Computed values

formula & space group & functional & plasma frequency [eV] & rms band velocity at the Fermi level [×10⁵ m/s] & ρ$_0$ × λ [×10⁻¹⁶ Ω m²] & minimum plasma energy ħω_p [eV] & plasma frequency along the direction where it is highest [eV] & ρ × λ (best axis) [×10⁻¹⁶ Ω m²] \\
\hline
Pt$_2$YGe$_3$ & #12 & r²SCAN & 3.45 & 5.82 & 25.9 & 2.26 & 4.65 & 14.9 \\
Co$_9$FeNb$_2$ & #123 & r²SCAN & 3.37 & 3.37 & 16.4 & 2.61 & 3.70 & 13.3 \\
In$_5$PdTi$_4$ & #123 & r²SCAN & 2.86 & 3.29 & 21.1 & 1.92 & 3.23 & 17.0 \\
AlNiFe$_2$ & #123 & r²SCAN & 4.56 & 3.61 & 10.0 & 4.15 & 4.75 & 9.16 \\
Sn$_2$La$_3$Ge$_2$ & #71 & r²SCAN & 2.57 & 3.96 & 32.1 & 1.84 & 3.36 & 18.9 \\
InRh$_6$Mg$_5$ & #71 & r²SCAN & 6.09 & 7.00 & 9.62 & 6.07 & 6.12 & 9.42 \\
Al$_4$PtIrCa$_2$ & #38 & r²SCAN & 4.35 & 5.67 & 15.6 & 3.05 & 5.06 & 12.0 \\
Cu$_3$Pt$_2$Ni$_3$ & #47 & r²SCAN & 5.51 & 4.48 & 9.30 & 5.34 & 5.69 & 8.13 \\
Zn$_4$AuNi & #12 & r²SCAN & 7.36 & 9.40 & 8.83 & 6.90 & 7.59 & 8.25 \\
Sn$_4$ZnAg$_3$Ca$_2$ & #115 & r²SCAN & 4.41 & 7.73 & 20.8 & 2.24 & 5.17 & 15.5 \\
Ga$_2$InLa$_2$ & #12 & r²SCAN & 1.32 & 2.17 & 69.5 & 1.27 & 1.38 & 63.9 \\
ZrRhSn & P-62c & r²SCAN & 1.98 & 2.67 & 35.4 & 1.04 & 3.09 & 15.3 \\